Within r2SCAN meta-GGA, a neutral missing Mg atom (next to 3 In, 7 Mg and 3 Zn) in Mg-Zn-In compound Mg3ZnIn in C2/m (30 atoms/cell) is found to have a mean radial shift ⟨Δr⟩ of the defect's first neighbours (negative if inward) of -0.019 angstrom and a maximum host-atom displacement of 0.261 angstrom. A neutral missing Pd atom in V-Pd compound V3Pd2 in I4/mmm (25 atoms/cell) was studied in r2SCAN meta-GGA, where its mean radial shift ⟨Δr⟩ of the defect's first neighbours (negative if inward) equals -0.030 angstrom and its maximum host-atom displacement equals 0.066 angstrom.